DFT results

magnesium lanthanum hafnium oxide MgLa₂HfO₆ in C2/m, no. 12 by MACE-MPA-0 (machine-learned potential) -> ΔEf -3.51 eV per atom
barium hafnium manganese oxide Ba₂HfMnO₆ in Fm3̄m, no. 225 by r²SCAN+rVV10 (remark: not the ground state) -> ΔEf -3.19 eV per atom
thallium lead gallium bromide TlPbGaBr₆ in P3, no. 143 by DFT (r2SCAN) -> ΔEf -1.07 eV per atom
magnesium lanthanum nickel silicide MgLaNi₂Si₂ in P3̄m1, no. 164 by DFT (r2SCAN) -> ΔEf -0.63 eV per atom
VIrMn in P63/mmc by hybrid DFT (HSE06) -> ΔEf 0.31 eV per atom
Rb₂NaTiOF₅ in I4mm, no. 107 by WC (remark: doubtful: it includes the strain energy of another functional's geometry) -> ΔEf -3.04 eV per atom
BeZn3Te3S in Cm by vdW-DF3-opt2 (remark: doubtful: it includes the strain energy of another functional's geometry) -> ΔEf -0.54 eV per atom
zirconium tin oxide ZrSn₂O₆ in P3̄1m, no. 162 by DFT (LDA) -> ΔEf -2.59 eV per atom